Simulation summary

Crystal; Symmetry; Case; Functional; Frequency of the lowest Γ-point optical mode (negative values denote imaginary frequencies) [cm^-1]
Zr4Fe2Pd2Bi3Sb; C2; on the lattice of Zr4Fe2Ni2Bi3Sb; hybrid DFT (HSE06); 83.16